Computed values

| formula | space group | case | theory | remark | result |
|---|---|---|---|---|---|
| hydroxylated monoclinic HfO2(-111) surface (2.3 terminal OH/nm², 2.3 bridging OH/nm²) | - | O atom (in F4HMoO; bonded to H and Mo, and to Hf of the surface) of the adsorbed product of the step O-MoF5* + H2O → O-MoF4(OH)* + HF (earlier: MoF6 binds at O-H and loses F as HF), coverage 0.76 per nm² | r2SCAN ΔSCF on r2SCAN+rVV10 geometries | its lab check passed, but had no case like this; the product may have lower forms | core-level O 1s binding energy (from the vacuum level of the adsorbate-free surface, calibrated to one measured line) 537.67 eV; core-level O 1s binding-energy shift (relative to the substrate's own line) 2.47 eV; initial-state part of the O 1s shift (relative to the substrate's own line) 1.64 eV; final-state (screening) part of the O 1s shift (relative to the substrate's own line) 0.83 eV |
| alpha-SnO | P4/nmm | interstitial P | HSE06 | a further charge may be stable; a lower state may be missing; this method missed its lab check | highest stable charge 0.00 e; lowest stable charge -1 e |
| dissociation of adsorbed SiH4 into adsorbed SiH3 and H on Ru(10-15) | - | - | rev-vdW-DF2 | this method missed its lab check; it probably has a faster way to split; no saddle, as the path falls straight to the products; a reactant or product has no intact minimum | energy of the proposed path's top relative to the gas-phase reactant -2.73 eV |
| neutral Sc atom interacting with a neutral Zn atom in vacuum | - | lowest electronic state found, relative to the separate atoms | scalar-relativistic MP2 | not checked against measurements | interaction energy (0.2 Å apart) 11555.8 eV; interaction energy (0.25 Å apart) 7033.6 eV; interaction energy (0.3 Å apart) 4530.7 eV; interaction energy (0.35 Å apart) 3082.8 eV; interaction energy (0.4 Å apart) 2197.4 eV; interaction energy (0.45 Å apart) 1600.5 eV |
| gas-phase dissociative electron attachment e⁻ + NbMe3 → NbMe2 + CH3⁻ | - | - | B2GP-PLYP-D3(BJ)//ωB97X-D3(BJ) | not checked against measurements | thermochemical threshold energy at 0 K 2.81 eV |
| initially bare (-111) surface of monoclinic ZrO2 with sulfur replacing 3.0 oxygen atoms per square nanometer | - | 1.33 nm² cell | r2SCAN+rVV10 | from a provisional projection | mean ICOHP of the intact back bonds to O before the modification (surface Zr bonded to 1 S of the added atoms) -4.31 eV; mean ICOHP of the intact back bonds to O after the modification (surface Zr bonded to 1 S of the added atoms) -4.40 eV |
| one Na atom on a free-standing octahedral (1T) TiS2 monolayer missing one S atom from its upper face | - | - | RPBE on r2SCAN+rVV10 geometries | not checked against measurements | barrier to pass through the sheet from where it lands (from above) 3.76 eV; barrier to pass through the sheet from where it lands (from below) 3.73 eV |
| diamond cubic Si | Fd-3m, cubic | point defect Hf_i, net spin 3 μB at charge +1 and 2 μB at charge 0 | HISS | the spin is unsure; such values missed their lab check | vertical emission energy if radiative (electron capture at charge +1) 0.20 eV; vertical photoionization energy (electron release from charge 0) 0.33 eV; vertical emission energy if radiative (hole capture at charge 0) 1.09 eV; vertical photoionization energy (hole release from charge +1) 1.22 eV |
| amorphous indium gallium zinc oxide with an atomic ratio of In:Ga:Zn = 2:2:1 | - | O atom (bonded to 2 In and 1 Ga; 3.17 Å from the defect) at interstitial H (charge -1; as H on metal; nearest metals In at 1.9 Å, In at 2.0 Å, In at 2.8 Å, In at 3.1 Å and In at 3.4 Å) | LAK on r2SCAN geometries | such values missed their lab check; a learned potential made the glass; usually not the lowest form at this charge | quadrupole coupling C_Q of ¹⁷O 3.19 MHz |
| the gas-phase dissociative electron attachment e⁻ + TaO(OH)2 → Ta(OH)2 + O⁻ | - | - | B2GP-PLYP-D3(BJ)//ωB97X-D3(BJ) | not checked against measurements; a ground state's spin is unsure; spin-contaminated | thermochemical threshold energy at 0 K 6.60 eV |
| low-density a-InGaZnO4 (4.75 g/cm³) with interstitial O | - | at a site where it rests at charge 0 as a peroxide ion, with O bonded to Ga at 1.86 Å, and O bonded to Zn at 1.97 Å, In at 2.14 Å | HSE06 (relaxed in HSE06) | a learned potential made the glass; not checked against measurements, and a related check on crystals missed; the RPA puts such levels lower in energy; one site in one model | transition level below conduction band (0/-2) 0.96 eV |
| gaseous TeO(OH)⁺ | - | singlet, cation of: hydroxooxotellurium | ωB97X-D3(BJ) | - | Hirshfeld charge on the Te atom 1.16 e; Hirshfeld charge on the lone O on the central Te -0.21 e; Hirshfeld charge on the hydroxo ligand 0.05 e |
| am-SiO2 with a surface OH concentration of 4.1 per nm² | - | surface O atom (bonded to Si; accepting an H bond from N, accepting an H bond from O; 0.1 Å below the adsorbate-free surface's top heavy atom) beside reacted tBuNH2 (turned into C4H12N (with H from the slab, with no bond to the surface)), coverage 0.69 per nm² | r2SCAN on r2SCAN+rVV10 geometries | one small patch, and a learned potential made the glass; the surface is metastable, as it has a lower form; other products may be lower | Bader charge of O (ground state) -1.51 e; Bader charge of O (with the core hole, counting its charge) -0.83 e |
| amorphous indium gallium zinc oxide with an atomic ratio of In:Ga:Zn = 4:2:3 | - | O atom (neighbours Zn at 1.91 Å (which has 4 O), Zn at 2.05 Å (5 O), In at 2.13 Å (6 O)), defect-free, quenched sample 4, 1 eV broadening, energy scale calibrated to ZnO's measured peak | r2SCAN with a full core hole | not checked against measurements; a learned potential made the glass | peak cross-section of the O K-edge absorption (the only peak) 1.00 Mb |
| monoclinic Ga2O3 | - | point defect P_O, threefold (two tetrahedral Ga neighbors) O site, charge -1, P relaxed off the site, no free-carrier scattering, 1e20 defects/cm³, averaged over directions | r2SCAN + T-matrix and Boltzmann transport | this method missed its lab check on dopants that give free carriers; the defect's scattering is probably a little low | lattice thermal conductivity at 300 K (with only the defect's force-constant change) 14.3 W/(m K) |
| gas-phase ion-pair formation e⁻ + GaH(OMe) → Ga(OMe)⁺ + H⁻ + e⁻ | - | - | r2SCAN-D4//ωB97X-D3(BJ) | not checked against measurements | thermochemical threshold energy at 0 K 9.47 eV |
| gas-phase electron-impact dissociative ionization GaOI + e⁻ → I⁺ + GaO + 2e⁻ | - | - | CCSD(T)//ωB97X-D3(BJ) | not checked against measurements | thermochemical threshold energy at 0 K 12.83 eV |
| amorphous indium gallium zinc oxide with an atomic ratio of In:Ga:Zn = 1:1:2 | - | Zn atom (bonded to 4 O at 1.94 to 2.09 Å), defect-free, quenched sample 2 | r2SCAN | such values missed their lab check; a learned potential made the glass | quadrupole coupling C_Q of ⁶⁷Zn 30.5 MHz; field-gradient asymmetry η 0.36 |
| atomic N adlayer on Ni/Si-terminated NiSi(111) | - | 1.16 nm² cell | r2SCAN+rVV10//rev-vdW-DF2 | not checked against measurements; the surface itself rearranges; at best metastable in rev-vdW-DF2; lies above a mixture of thinner and denser layers in rev-vdW-DF2; may be far too high, as forms that rebuild the surface were set aside | mean formation energy per adsorbate (13.0 per nm², against N2(g)) -0.64 eV |
| O vacancy with added NH near the interface of amorphous Al2O3 on bixbyite In2O3(001) | - | 0.1 Å into the amorphous Al2O3 from interface 1 | HSE06 | one site in one model | net spin moment (charge state 0) 0.00 μB |
| the reaction HF* → F* + H* on Si-terminated hexagonal MoSi2(10-11) | - | - | rev-vdW-DF2 | not checked against measurements | reaction energy (each species adsorbed separately) -1.44 eV |
| dissociation of adsorbed H2O into adsorbed OH and H on Co(0001) | - | - | harmonic transition-state theory on r2SCAN+rVV10//rev-vdW-DF2 | the same calculation in rev-vdW-DF2 missed its lab check on barriers | log10 of the forward rate constant in s⁻¹ (200 °C) 5.1; log10 of the forward rate constant in s⁻¹ (300 °C) 6.3; log10 of the forward rate constant in s⁻¹ (400 °C) 7.2; log10 of the backward rate constant in s⁻¹ (300 °C, per site at unit coverages) -1.5; log10 of the reaction probability per collision from the gas (300 °C) -4.1 |
| 3-layer stack of WSi2N4 in AbBcBbA CaAbAaC AcCbCcA stacking | - | sites lettered from the bottom, anions in capitals | rev-vdW-DF2 | not checked against measurements | spacing between the facing atomic planes of layers 1 and 2 (from the bottom) 2.997 Å; spacing between the facing atomic planes of layers 2 and 3 (from the bottom) 2.892 Å |
| Mo(110), with half a layer of O in threefold hollows (2×1) | - | reaction HfCl4 → HfCl3* + Cl* (dissociative adsorption), 1.12 nm² cell | r2SCAN+rVV10 | other bonds change too | Bader charge of the reacting Mo atom at the transition state 0.48 e; Bader charge of the reacting O atom at the transition state -1.22 e; Bader charge of the reacting Hf atom at the transition state 2.47 e; Bader charge of the reacting Cl atom at the transition state -0.63 e |